1. Si(100)-(2×1), with one F on each dimer atom, surface Si atom (bonded to F and 2 Si, and to C of the adsorbate; 1.4 Å below the adsorbate-free surface's top heavy atom; one of 2 alike) beside reacted CF2 (inserted into a surface Si-Si bond), coverage 0.85 per nm²: r2SCAN+rVV10 (remark: other products may be lower) length of the Si–F bond 1.60 angstrom, Si–Si bond length 2.34 angstrom, d(Si–C_ads) 1.94 angstrom
2. F-covered α-cristobalite SiO2(101) (F coverage = 4.9 nm⁻²), surface Si atom (bonded to F and 3 O, and to N of the adsorbate; 1.3 Å below the adsorbate-free surface's top heavy atom) beside intact adsorbed N2H4, adsorption density 0.61 nm⁻²: r2SCAN+rVV10 length of the Si–F bond 1.61 angstrom, shortest Si–O bond length 1.64 angstrom, maximum Si–O bond length 1.68 angstrom, d(Si–N_ads) 2.12 angstrom